r2SCAN+rVV10 predicts that Ag_2 on F-terminated TiN(111), F filling every site of the next N layer (lowest form found, unreacted with the surface) (remark: this method missed its lab check; an idealized termination) has a binding energy per atom against isolated adatoms (positive if bound) of 0.86 eV, an energy to detach one atom as an isolated adatom of 1.72 eV, an energy per atom relative to the bulk metal of 2.10 eV and a binding energy per atom against free atoms (positive if bound) of 1.07 eV.